Q: What does DD-r2SCANH give for a neutral N vacancy (site 2 of 8) in Zn3In2Ge3N8 (Pm) (32-atom cell)?
A: The theoretical gap between filled and empty levels is 0.000 eV.

Q: What does DFT (PBEsol) give for a neutral vacancy on the Ga sublattice (site 2 of 6) in Ga6Al2NP7 (Pm, No. 6) (32-atom host supercell, chemical potentials taken from the elemental phases) (remark: doubtful)?
A: The defect formation energy is 4.17 eV.

Task: estimate the DFT-LDA result for a (110)-oriented TiRuRhZn surface (P4mm, No. 99) (4.3 Å thick film).
Answer: theoretical band gap 0.00 eV

Task: estimate the SevenNet-l3i5 (machine-learned potential) result for K3NaAg2SbBi (Pm, No. 6).
Answer: bulk modulus 14 GPa